Calculations on ScAgCs₂Cl₆ (space group Fm3̄m, no. 225) with r2SCAN+rVV10 yield an E_f of -2.17 eV/atom.
Calculations on ULa₃Rb₃Te₈ (space group R3̄m, no. 166) with r2SCAN+rVV10 yield an E_f of -1.56 eV/atom.
Calculations on TlFeAs₂O₈ (space group I4̄m2, no. 119) with r2SCAN+U yield an E_f of -1.29 eV/atom.
Calculations on Y4Ag3Al (space group P4/mmm) with r²SCAN yield an E_f of -0.36 eV/atom.
Calculations on VNpI₆ (space group P3̄1m, no. 162) with r2SCAN+U+rVV10 yield an E_f of -0.99 eV/atom.
With r2SCAN+rVV10, we obtain for ReRbCsO₄ (space group I4̄, no. 82) an E_f of -1.86 eV/atom.
Calculations on PtZrLi (space group Cmcm, no. 63) with r²SCAN yield an E_f of -0.81 eV/atom.
With r²SCAN, we obtain for IrNi (space group R3̄m, no. 166) an E_f of 0.02 eV/atom.
With r²SCAN, we obtain for AuCeSiH (space group P3̄m1, no. 164) an E_f of -0.73 eV/atom.
With r²SCAN, we obtain for Zn₃Rh₂Y₂ (space group C2/m, no. 12) an E_f of -0.67 eV/atom.
With r²SCAN, we obtain for Mo₃Nb₃B₄ (space group Amm2, no. 38) an E_f of -0.64 eV/atom.
With r²SCAN, we obtain for Ce₄N₂S₃ (space group C2/m, no. 12) an E_f of -2.16 eV/atom.